formula, symmetry, system, method, remark, result
La4O, Pm-3m, -0.8% biaxial strain in the (110) plane, HISS, -, density of states within about 0.2 eV of the Fermi energy 0.992 states/eV per atom; strain-induced change in total energy 0.893 meV atom⁻¹; avg. in-plane stress (+ = tension) -0.680 GPa
NiCu, Pmmn, -, HISS, -, density of states within about 0.4 eV of the Fermi energy 0.262 states/eV per atom; spin polarisation of the electronic states near the Fermi level -14.45 %; maximum local spin moment 0.975 Bohr magnetons
ordered GaTe0.25Se0.5S0.25, Cm, -, SevenNet-0+D3(BJ) (machine-learned potential), -, formation energy per atom -0.5 eV atom⁻¹
Pd8Zn, I4/mmm, -, GGA-PBEsol, -, frequency of the lowest Γ-point optical mode (negative values denote imaginary frequencies) 119.8 cm⁻¹
Ag2BiAsO6, C2, +1.2% uniaxial strain along [100], r²SCAN, without LO-TO splitting, highest optical phonon frequency at Γ 638 cm⁻¹
YNi3Zn2, P6/mmm, -, GGA-PBEsol, -, density of states within about 0.2 eV of the Fermi energy 0.484 states/eV per atom; Hill-averaged shear modulus G_H 70.95 GPa; VRH Young's modulus 181.8 GPa; elastic stiffness constant C11 220.8 GPa; elastic stiffness constant C12 84.49 GPa; elastic stiffness constant C13 92.64 GPa
YRhTe, F-43m, -, TM, -, m_h* (harmonic average over directions) 0.169 m₀
1T-TiS2, P-3m1, +3.38% shear strain between [11-20] and [1-100], r2SCAN+D3(BJ), -, average nearest-neighbor distance 2.400 Å; shortest Ti–X distance (X in the first shell) 2.400 Å; longest Ti–neighbour distance in the first coordination sphere 2.431 Å
Al6P2AsSb3, P3m1, -1.5% biaxial strain in the (11-20) plane, r²SCAN, -, average volume per atom 25 Å^3/atom
Cu3TaS4, P-43m, -, SevenNet-l3i5 (machine-learned potential), -, average volume per atom 18 Å^3/atom
Sr3Al2As4, C2/c, -0.75% biaxial strain in the (100) plane, r²SCAN, -, longest As–neighbour distance in the first coordination sphere 2.523 Å; lattice strain Δd/d_0 of the (100) planes 0.452 %
ordered CaS0.75Se0.25, P4/mmm, at 1.5 GPa, PET-MAD-S 1.6 (machine-learned potential), -, average volume per atom 23 Å^3/atom